DFT results

Q: What does HSE06 on r2SCAN geometries give for a Zn atom (neighbours O at 1.94, 2.00, 2.01 and 2.16 Å; H at 1.69 Å; nearest metal Zn at 2.90 Å; 1.69 Å from the defect) at interstitial H (charge 0; as H on metal; nearest metals Zn at 1.7 Å, Ga at 2.1 Å, Zn at 2.8 Å, Ga at 3.2 Å and In at 3.4 Å) in amorphous phase of InGaZnO$_4$ (3 K/ps quench) (remark: a learned potential made the glass; the isotropic part lacks core polarization; this form is never the stable one in HSE06)?
A: The ⁶⁷Zn isotropic hyperfine parameter A$_{iso}$ is -8.5 MHz, the smallest-magnitude principal value of the ⁶⁷Zn hyperfine tensor is -11.8 MHz, the zinc-67 principal hyperfine parameter A of intermediate magnitude is 13.1 MHz and the ⁶⁷Zn hyperfine tensor eigenvalue of greatest magnitude is -26.8 MHz.